DFT results

- otherwise H-covered Si(001)-2×1, with its top layer of Ge, band of the symmetric B-H stretch of BH2 bonded to two Ge (one mode per cell) at the reacting site after the step B2H6(g) → BH3* + BH3(g) (at the two atoms of one dimer (bare Ge and bare Ge)), cell area 2.4 nm²: rev-vdW-DF2 (remark: the product may have lower forms) harmonic frequency ω 2471 cm^-1
- amorphous SiO₂ slab bearing 4.1 OH per square nanometer of surface, band of the Si-O stretch of OH bonded to Si (mixed with the motion of the slab's own bonds; 2 modes per cell) at the reacting site after the step O-H* + O-SiMe2(NMe2)* → (O)2SiMe2* + HNMe2 (earlier: SiMe2(NMe2)2 binds at O-H and loses NMe2 as HNMe2), cell area 1.5 nm²: r2SCAN+rVV10 (remark: such values missed their lab check in r2SCAN+rVV10; one small patch, and a learned potential made the glass; the product may have lower forms) intensity-weighted harmonic frequency ΣI_iω_i/ΣI_i 981 cm^-1, ν̃_harm with H replaced by ²H 986 cm^-1
- (0001)-oriented β-Si₃N₄ with 6.0 NH₂ and 6.0 NH surface species per nm², band of the N-H stretch of hydrogen-bonded NH2 bonded to Hf and Si (one mode per cell) at the reacting site after the step N-HfCl3* + NH3 → N-HfCl2(NH2)* + HCl (earlier: HfCl4 binds at N-H and loses Cl as HCl), cell area 1.5 nm²: GGA-PBEsol (remark: such values missed their lab check in r2SCAN+rVV10; the product may have lower forms) harmonic frequency ω 3005 cm^-1
- gaseous RuHF2, name: difluorohydridoruthenium: ωB97X-D3(BJ) ω_harm (mode 1 of 6, numbered by increasing wavenumber) 176 cm^-1, ω_harm (mode 2 of 6, numbered by increasing wavenumber) 178 cm^-1, ω_harm (mode 3 of 6, numbered by increasing wavenumber) 623 cm^-1, ω_harm (mode 4 of 6, numbered by increasing wavenumber) 646 cm^-1, ω_harm (mode 5 of 6, numbered by increasing wavenumber) 702 cm^-1, ω_harm (mode 6 of 6, numbered by increasing wavenumber) 2214 cm^-1
- clean Ru(0001), band of the up-and-down vibration of H bonded to three Ru (one mode per cell) at the reacting site after the step EtSH → SEt* + H* (EtSH dissociates at a bond to H), cell area 1.0 nm²: r2SCAN+rVV10 (remark: such values missed their lab check in r2SCAN+rVV10; the product may have lower forms) harmonic frequency ω 1210 cm^-1, ν̃_harm with H replaced by ²H 858 cm^-1
- hydroxylated monoclinic HfO2(-111), with 2.3 terminal OH and 2.3 bridging OH per nm², band of the O-H stretch of weakly hydrogen-bonded OH bonded to Hf (one mode per cell) at the reacting site before the step (O)2HfCl2* + H2O → (O)2HfCl(OH)* + HCl (earlier: HfCl4 binds at O-H and loses Cl as HCl, then the grafted group loses Cl as HCl to another O-H), 1.3 nm² cell: GGA-PBEsol (remark: such values missed their lab check in r2SCAN+rVV10) harmonic frequency ω 3595 cm^-1
- OH-terminated α-Al₂O₃(0001) with 15.3 bridging OH nm⁻², band of the Al-O stretch of OH bonded to two Al and Hf (mixed with the skeletal bend at Al bonded to six O; motion of the slab's own bonds; one mode per cell) at the reacting site after the step O-H* + HfI4 → O-HfI3* + HI, cell area 1.4 nm²: GGA-PBEsol (remark: such values missed their lab check in r2SCAN+rVV10; the product may have lower forms; less sure, as it couples to atoms that were held) harmonic frequency ω 613 cm^-1
- bare Cu(111), band of the bend of CH bonded to two C (mixed with the bend of CH bonded to two C and Cu; the 6th highest in wavenumber of 8 such; one mode per cell) at the reacting site after the step aniline → NHPh* + H* (aniline dissociates at a bond to H), 0.9 nm² cell: r2SCAN+rVV10 (remark: such values missed their lab check in r2SCAN+rVV10; the product may have lower forms) harmonic frequency ω 872 cm^-1
- rutile SnO2 (P42/mnm), interstitial O, charge 0, C2 symmetry, local vibrational mode: the only one, mainly a stretch of O-O: PBEsol at r2SCAN's lattice (remark: its lab check passed, but had no case like this) harmonic frequency ω 887 cm^-1
- β-gallium sesquioxide (No. 12), Hᵢ–Oᵢ complex, charge +1, at a 3-fold site of O, C1 symmetry, local vibrational mode: the 3rd highest of 4, mainly a stretch of O-O: RPBE at r2SCAN's lattice (remark: its lab check passed, but had no case like this) harmonic frequency calculated in the 80-atom host supercell with one k-point 1016 cm^-1
- diamond-cubic Ge (Fd-3m), S on Ge's site next to interstitial O, at the measured lattice, charge 0, C1 symmetry, local vibrational mode: the 2nd highest of 4: GGA-PBEsol harmonic frequency calculated in the 64-atom host supercell with one k-point 437 cm^-1
- 4H-carborundum (No. 186), As_{Si}–C_{Si} complex, 4H polytype, charge +1, C1 symmetry, local vibrational mode: the 2nd highest of 6 found about its light atoms, mostly of atoms other than the defect's C, in a phonon gap: RPBE at r2SCAN's lattice (remark: its lab check passed, but had no case like this; the defect has a further local mode, which wasn't calculated) harmonic frequency ω 709 cm^-1